Computed values

Si(100)-(2×1), with one F on each dimer atom, etch step (*Si)2(*SiF)Si• + CHF3(g) → (*Si)2(*SiF)SiF + CHF2(g) (the dangling bond taking F from CHF3), 1.18 nm² cell | RPBE//r²SCAN+rVV10 (remark: r2SCAN+rVV10 missed its lab check on barriers; its electronic state is in doubt; semilocal DFT tends to lower or remove radicals' barriers) | energy barrier from the adsorbed state 0.94 eV | transition state energy with respect to the separated reactants 1.12 eV | ETS − E_products(ads) 1.13 eV | effective barrier including desorption, defined as the largest rise from any state to a later state 1.12 eV
dried a-SiO2 substrate with strained Si exposed at the surface and free OH at 1.4 groups/nm², reaction GeH4 → GeH3* + H* (opening one of the surface's Si-O bonds), 1.45 nm² surface unit cell | rev-vdW-DF2//r²SCAN+rVV10 (remark: r2SCAN+rVV10 missed its lab check on barriers; one patch of a glass that a learned potential made; the slab has a lower form) | reaction barrier from the adsorbed state 0.55 eV | ETS relative to the separated reactants 0.27 eV
bare W(110) surface, reaction MoO2Cl2 → MoO2Cl2* (between the inhibitors) at a full inhibitor layer of butylphosphonic acid (bound by BuPO3H2 → PC4H10O3* + ½ H2; 5.4 per nm²), less one molecule per cell,, 1.48 nm² surface unit cell | rev-vdW-DF2//r²SCAN+rVV10 (remark: not checked against measurements; the adsorbed precursor is ionized, so this holds only at about one per cell; the inhibitors move aside, over an unknown barrier; the reference layer relaxed to a lower form; the top may be a constrained point on the way into the layer) | reaction barrier from the adsorbed state 0.76 eV
adsorbate-free Si0.5Ge0.5(001)-(2×1), reaction PH3(g) → PH2* + H* (dissociative adsorption) at the two atoms of one dimer (bare Si and bare Si), surface cell area 2.46 nm² | HSE06-D3(BJ)//r²SCAN+rVV10 (remark: r2SCAN+rVV10 missed its lab check on barriers; one random arrangement of the alloy) | energy barrier measured from the adsorbed state 0.92 eV | ETS relative to separated reactants -0.56 eV | reverse activation energy 1.79 eV